Simulation summary

Crystal & Symmetry & Case & Method & Remark & Result \\
\hline
high-temperature clinoenstatite (MgSiO3) & C2/c & N substituting for O (3-fold site), 8.33% N & HSE06@PBE & - & computed gap between the highest occupied and lowest unoccupied levels 2.975 eV; net spin magnetisation per cell 1 Bohr magnetons; highest spin moment of any atom 0.284 Bohr magnetons \\
NiCo$_2$SiGe & P$\bar{6}$m2 & (11$\bar{2}$0)-oriented surface, 7.6 Å thick layer & DFT-PBE & - & average DOS within approximately ±0.2 eV of the Fermi level 1.095 states/eV per atom \\
Ti$_3$Co$_3$SiGe$_2$ & P$\bar{6}$ & - & DFT (LDA) & - & average DOS within approximately ±0.4 eV of the Fermi level 0.733 states/eV per atom \\
eta-AuSn4 & Ccce & (001) surface, 13.1 Å film & DFT-PBE & - & average DOS within approximately ±0.2 eV of the Fermi level 0.525 states/eV per atom \\
Mo$_3$CrN$_4$ & P$\bar{6}$m2 & (11$\bar{2}$0)-oriented surface, 7.0 Å thick layer & DFT (r2SCAN) & doubtful & electron work function 4.3 eV \\
W4Te3Se5 & - & sheet & DFT-PBEsol & doubtful: the cell and its end members may not have kept one structure & ΔE$_{mix}$ vs. isostructural 2D WTe$_2$ and 2D WSe$_2$ 10.45 meV/atom \\
ordered Ga$_{0.5}$Al$_{0.5}$ & Aem2 & (100)-oriented surface, 9.1 Å thick layer & DFT (LDA) & doubtful & average DOS within approximately ±0.2 eV of the Fermi level 0.259 states/eV per atom \\
Ag & Fm-3m & (001) surface, 12.4 Å film & DFT-PBE & - & average DOS within approximately ±0.2 eV of the Fermi level 0.274 states/eV per atom \\
ordered AlP$_{0.5}$As$_{0.5}$ & R3m & (11$\bar{2}$0)-oriented surface, 9.9 Å thick layer & RPBE & doubtful: it includes the strain energy of another functional's geometry & surface energy γ 0.7 J/m² \\
Ba$_3$TaTi$_2$O$_9$ & Cmmm & neutral titanium-site vacancy, 30-atom host supercell, chemical potentials taken from the elemental phases & DFT (r2SCAN) & doubtful: it includes the strain energy of another functional's geometry & ΔE$_f$ 10.4 eV \\
ordered Sn$_{0.25}$Ge$_{0.75}$S & - & nanosheet & DFT-PBEsol & doubtful & CBM depth below vacuum 3.4 eV \\
lithium iron(II) chloride & Cmmm & - & DFT-PBEsol & doubtful & average DOS within approximately ±0.4 eV of the Fermi level 0.421 states/eV per atom; DOS spin polarization near E$_F$ -99.98 % \\